We ran LC-ωPBE-D3(BJ)/SMD//B3LYP-D4 on the aqueous oxidation of the Si-H bond of Si-H at a corner of a ten-atom cage cut from silicon and capped with H, as on a (111) face (a cluster model of silicon) by H2O2 with HCl (3 additional explicit water molecules, 1 M preassociated etchant, single-step oxidation) (remark: this method missed its lab check; the change with temperature is unreliable; B3LYP-D4 and ωB97M-V disagree, so the saddle may be misplaced) and found that its log10 of the pseudo-first-order Eyring rate constant per bond in s⁻¹ at 80 °C and 1 mol/L preassociated etchant is -12.2.